Simulation summary

compound  space group  case  theory  density of states at the Fermi level [states/(eV atom)]
titanium  P6₃/mmc  randomly distributed C interstitials, defect-to-lattice-site ratio 6.2:100  LDA on PBEsol geometries  0.85